Calculated properties

baddeleyite TiO<sub>2</sub>, sheared by +4.5% between the [100] and [010] axes
functional: DD-r2SCANH
calculated energy gap: 4.0 eV
observed: unstrained TiO2 (anatase, I41/amd): band gap = 3.23 eV